DFT results

crystal, symmetry, method, lowest optical vibration at Γ [cm⁻¹]
Bi2FeGaO6, No. 7, r2SCAN+U, 53